First-principles data

At the DFT (r2SCAN) level, FeMoNbO₇ (space group R3, No. 146) shows a net magnetic moment of 0.0 μB per atom. According to DFT-PBE, Rb2AgNbSe4 (space group Fddd) has a net magnetic moment of 0.0 μB per atom. At the r²SCAN+rVV10 level, AuCsN₆Rb₂ (space group P4/nbm, No. 125) shows a net magnetic moment of 0.0 μB per atom. At the DFT (r2SCAN) level, FeRuSiZn (space group I-4m2, No. 119) shows a net magnetic moment of 0.0 μB per atom. At the DFT (r2SCAN) level, HfNiP (space group I41md) shows a net magnetic moment of 0.0 μB per atom. At the DFT (r2SCAN) level, B₄Re₂VW (space group Pmm2, No. 25) shows a net magnetic moment of 0.0 μB per atom. According to DFT (r2SCAN), H₄Li₂Ni₃ (space group I4/mmm, No. 139) has a net magnetic moment of 0.0 μB per atom. At the DFT-PBE level, Y3Sc2Si3 (space group P63/mcm) shows a net magnetic moment of 0.0 μB per atom. At the DFT-PBEsol level, KSe₂Ti (space group R-3m, No. 166) (remark: the magnetic order is undecided) shows a net magnetic moment of 0.2 μB per atom. At the r²SCAN+U+rVV10 level, Br₃InTi (space group C2/m, No. 12) (remark: the magnetic order is undecided) shows a net magnetic moment of 0.4 μB per atom. According to r²SCAN+rVV10, In₂Na₂S₆Si (space group I-42d, No. 122) has a net magnetic moment of 0.0 μB per atom. According to DFT (r2SCAN), GaPd₂SrZn (space group I4mm, No. 107) has a net magnetic moment of 0.0 μB per atom.